Within DFT (r2SCAN), N3Nb2Ta [Imm2] is found to have an average DOS within approximately ±0.4 eV of the Fermi level of 0.097 states/eV per atom.
Within DFT-PBEsol, CrIrTi2 [P4/mmm] is found to have an average DOS within approximately ±0.4 eV of the Fermi level of 0.739 states/eV per atom, a Hill shear modulus of 97.24 GPa, a polycrystalline Young's modulus (Hill) of 253.9 GPa, an elastic constant C11 of 347.5 GPa, an elastic constant C12 of 156.3 GPa and an elastic constant C13 of 144.5 GPa.
Cd incorporated on the Ga sublattice (Cd_{Ga}) in GaMg5Sn [P4/mmm] (1-in-8 replacement) was studied in DFT (r2SCAN) (remark: doubtful), where its average DOS within approximately ±0.4 eV of the Fermi level equals 0.255 states/eV per atom.
Within r2SCAN+rVV10, neutral antisite Zr on the Ni sublattice (Zr_{Ni}) in NiSiZr [Pnma] (cell size N_atoms = 24) is found to have an average DOS within approximately ±0.4 eV of the Fermi level of 0.527 states/eV per atom.
Ca6CuPdGa6Sn4 [P-62m] was studied in DFT (r2SCAN), where its average DOS within approximately ±0.4 eV of the Fermi level equals 0.287 states/eV per atom.
L21 AlCu2Ti was studied in r2SCAN-L, where its average DOS within approximately ±0.4 eV of the Fermi level equals 0.437 states/eV per atom.
Neutral antisite Nb on the Pd sublattice (Nb_{Pd}) in Fe4NbPd [F-43m] (cell size N_atoms = 24) was studied in DFT (r2SCAN), where its average DOS within approximately ±0.4 eV of the Fermi level equals 0.819 states/eV per atom, its spin polarisation near the Fermi level equals -26.58 %, its total spin magnetic moment of the cell equals 33.21 μ_B and its max. atomic spin moment ms equals 2.510 μ_B.
Within hybrid DFT (HSE06), neutral antisite Al on the Cu sublattice (Al_{Cu}) (next to 8 Al and 3 Cu) in Al9Cu4Ni2 [P-3m1] (cell size N_atoms = 45) is found to have an average DOS within approximately ±0.4 eV of the Fermi level of 0.222 states/eV per atom.
Within GAM, Ir3InB [R-3m] is found to have an average DOS within approximately ±0.4 eV of the Fermi level of 0.429 states/eV per atom.
Within SCAN+rVV10, Pb incorporated on the Bi sublattice (Pb_{Bi}) in BiPdTi6 [Pm-3] (1-in-4 replacement) is found to have an average DOS within approximately ±0.4 eV of the Fermi level of 1.021 states/eV per atom.
Ru3RhAl4 [P4/mmm] was studied in DFT-PBEsol (remark: doubtful), where its average DOS within approximately ±0.4 eV of the Fermi level equals 0.578 states/eV per atom.
A neutral missing Zr atom (v_{Zr}) (14-fold site) in CoSe2Zr6 [P31m] (cell size N_atoms = 27) was studied in DFT-PBEsol, where its average DOS within approximately ±0.4 eV of the Fermi level equals 0.791 states/eV per atom.
Ag incorporated on the Rh sublattice (Ag_{Rh}) in skutterudite P3Rh (1-in-8 replacement) was studied in hybrid DFT (HSE06), where its average DOS within approximately ±0.4 eV of the Fermi level equals 0.158 states/eV per atom.
Sc incorporated on the Y sublattice (Sc_{Y}) in CrB-type SiY (1-in-16 replacement) was studied in hybrid DFT (HSE06), where its average DOS within approximately ±0.4 eV of the Fermi level equals 0.406 states/eV per atom.
Within rev-vdW-DF2, MoS4Ta [Amm2] is found to have an average DOS within approximately ±0.4 eV of the Fermi level of 0.352 states/eV per atom.
P incorporated on the S sublattice (P_{S}) (next to 3 Ta) in S2Se8Sn3Ta2 [P3m1] (1-in-6 replacement) was studied in r2SCAN+SOC, where its average DOS within approximately ±0.4 eV of the Fermi level equals 0.294 states/eV per atom.
Sb incorporated on the Bi sublattice (Sb_{Bi}) in BiTi6Zn [Pm-3] (1-in-4 replacement) was studied in DFT-PBEsol, where its average DOS within approximately ±0.4 eV of the Fermi level equals 1.360 states/eV per atom.
Sb incorporated on the Te sublattice (Sb_{Te}) (next to 1 Nb and 2 W) in MoNbTe8W2 [Pmm2] (1-in-16 replacement) was studied in r2SCAN-L, where its average DOS within approximately ±0.4 eV of the Fermi level equals 0.379 states/eV per atom.
Within DFT (r2SCAN), the neutral Sb self-interstitial (Sb_{i}) in La2Rh4Sb3Zr [P-4m2] (cell size N_atoms = 30) is found to have an average DOS within approximately ±0.4 eV of the Fermi level of 0.622 states/eV per atom.
Nb4SbSe8 [F-43m] was studied in DFT-PBEsol, where its average DOS within approximately ±0.4 eV of the Fermi level equals 0.637 states/eV per atom.
Pd8Sn3 [C2/m] was studied in DFT (LDA), where its average DOS within approximately ±0.4 eV of the Fermi level equals 0.434 states/eV per atom.
A neutral missing Ca atom (v_{Ca}) in Au3Ca2SnZn4 [P-4m2] (cell size N_atoms = 30) was studied in DFT-PBEsol, where its average DOS within approximately ±0.4 eV of the Fermi level equals 0.397 states/eV per atom.
Within BEEF-vdW, SiTa3 [P1] is found to have an average DOS within approximately ±0.4 eV of the Fermi level of 0.660 states/eV per atom.
Within DFT-PBEsol, Al2FeMnRh2Ti2 [P-4m2] is found to have an average DOS within approximately ±0.4 eV of the Fermi level of 0.674 states/eV per atom, a spin polarisation near the Fermi level of -49.34 % and a max. atomic spin moment ms of 0.945 μ_B.